Computed values

With HISS, we obtain for interstitial carbon near the 4H-SiC(1-100)/SiO2 interface (0.9 Å into the 4H-SiC from interface 1, bonded to 3 C at charge +2, bonded to 3 C + 1 Si at charge -2) (remark: one site in one model; one charge is only metastable; includes a wider rearrangement of the stack; the defect moves or rebonds away from this site; the same calculation in HSE06 missed its lab check) a transition level above valence band of 4H-SiC (-1/-2) of 3.88 eV.
Calculations on interstitial carbon near the 4H-SiC(0001)/Al2O3 interface (4.4 Å into amorphous Al2O3 from interface 2 (C face, (000-1), of 4H-SiC), bonded to 1 Al + 2 O at charge +2 and to 3 Al + 1 O at charge -2) with TASK (remark: one site in one model; a metastable level in HSE06; includes a wider rearrangement of the stack; not converged with the cell's size; the same calculation in HSE06 missed its lab check) yield a transition level above valence band of 4H-SiC (+2/+1) of 1.72 eV and a transition level above valence band of 4H-SiC (+1/0) of 0.37 eV.